crystal	system	method	remark	ion-clamped dielectric constant in the a direction	ε^∞_bb	ε∞ along c
perovskite KTaO3 with 1 Na for K in 8 formula units	stress-free, space group Pm-3m, pseudocubic axes a ≤ b ≤ c	PBEsol	the same calculation in PBEsol on the r2SCAN+rVV10 structure missed its lab check	5.43	5.43	5.43
Pb-doped SrTiO3 perovskite (2 Pb replacing Sr per 8 f.u.)	one quasirandom cell at its zero-stress lattice parameters, Pm space group, pseudocubic axes ordered a ≤ b ≤ c	LDA	the same calculation in PBEsol on the r2SCAN+rVV10 structure missed its lab check	6.70	6.61	6.51
(Bi, Li) co-doped SrHfO3 perovskite (1 Bi and 1 Li on Sr sites per 8 f.u.)	most stable of the arrangements considered, mechanically free, symmetry Pm, pseudocubic a, b, c from shortest to longest	LDA	the same calculation in PBEsol on the r2SCAN+rVV10 structure missed its lab check	4.66	4.59	4.62
(001)-oriented CaTiO3/CaZrO3 perovskite superlattice	1/1 stacking of cation planes, fully relaxed cell, P21 symmetry, pseudocubic setting a ≤ b	PBEsol on r2SCAN+rVV10 geometries	this method missed its lab check	5.16	5.21	5.29
K-doped perovskite BaTiO3 with 1 V_O (2 K_Ba per 8 f.u.)	most favorable arrangement found, cell and ions relaxed, space group Cm (No. 8), referred to pseudo-cubic axes a ≤ b ≤ c	LDA	the same calculation in PBEsol on the r2SCAN+rVV10 structure missed its lab check	6.14	6.14	5.62
(Ca, Hf) co-substituted perovskite SrTiO3 (4 Ca on Sr sites and 4 Hf on Ti sites per 8 formula units)	P1, one SQS, σij = 0, pseudocubic frame with a ≤ b ≤ c	LDA	the same calculation in PBEsol on the r2SCAN+rVV10 structure missed its lab check	5.22	5.17	5.17
rock-salt SrO with 4 Ba for Sr in 16 formula units	one quasi-random cell, stress-free, space group P1, pseudocubic axes a ≤ b ≤ c	PBEsol on r2SCAN+rVV10 geometries	this method missed its lab check	3.99	3.99	4.00
rock-salt MgO with 2 Ga and 2 Li on Mg sites in a 16-formula-unit supercell	lowest-energy config. found, stress = 0, SG P4/mmm, pseudocubic a ≤ b ≤ c	PBEsol on r2SCAN+rVV10 geometries	this method missed its lab check	3.36	3.33	3.33
perovskite BaZrO3 with 1 Y for Zr and 1 Nb for Zr in 8 formula units	lowest arrangement found, stress-free, space group P4/m, pseudocubic axes a ≤ b ≤ c	PBEsol on r2SCAN+rVV10 geometries	this method missed its lab check	4.94	4.94	4.97
anatase TiO2 supercell of 12 formula units with 4 Zn and 8 Sb substituting for Ti	configuration: lowest energy found, stress: zero, space group: Cm, axes: ideal anatase with a ≤ b	PBEsol	the same calculation in PBEsol on the r2SCAN+rVV10 structure missed its lab check; the gap is narrow, which makes responses unsure	4.70	4.78	4.55